Calculated properties

formula  space group  functional  result
C14H11N3O2S  P-1  r²SCAN+rVV10  C–H nearest-neighbor distance 1.08 Å; distance between nearest nitrogen atoms 1.27 Å; C–O nearest-neighbor distance 1.33 Å; C–N nearest-neighbor distance 1.38 Å; C–S nearest-neighbor distance 1.64 Å
AgMgPdF6  C2/c  r²SCAN  B_0 51 GPa
EuIrGa2  Cmcm  r²SCAN  (ρλ)_max (worst transport axis) 28.5 ×10⁻¹⁶ Ω m²; degree of spin polarization of the current -32 %
CoMn(PO4)2  P1  r²SCAN+U  number of 3d electrons per cobalt atom in filled states 7.0; occupied Co 3d band center relative to the valence band maximum -3.85 eV; number of 3d electrons per manganese atom in filled states 4.8; occupied Mn 3d band center relative to the valence band maximum -4.75 eV; number of 3p electrons per phosphorus atom in filled states 1.0; occupied P 3p band center relative to the valence band maximum -6.08 eV
Ca2Ag4Ga5  Immm  r²SCAN  imaginary dielectric function ε_2 (interband only) at 3 eV 10; imaginary dielectric function ε_2 (interband only) at 5 eV 4.8
Ti3Pd2Al3  Pmmm  r²SCAN  V/N 15.4 Å3/atom
Sc6NiAl2  P-62m  r²SCAN  imaginary dielectric function ε_2 (interband only) at 0.5 eV 37; imaginary dielectric function ε_2 (interband only) at 0.75 eV 36; imaginary dielectric function ε_2 (interband only) at 1 eV 32; imaginary dielectric function ε_2 (interband only) at 1.25 eV 24; imaginary dielectric function ε_2 (interband only) at 1.5 eV 21; imaginary dielectric function ε_2 (interband only) at 2 eV 14
Sr2ZnSbAs  Cmc2_1  r²SCAN+rVV10  electric field gradient (EFG) V_zz at zinc nuclei -2.51 ×10²¹ V/m²; quadrupole asymmetry parameter for zinc 0.41; Zn quadrupolar coupling magnitude 7.42 MHz; Zn NQR frequency ν_NQR (highest line) 2.16 MHz; electric field gradient (EFG) V_zz at antimony nuclei -22.8 ×10²¹ V/m²; quadrupole asymmetry parameter for antimony 0.68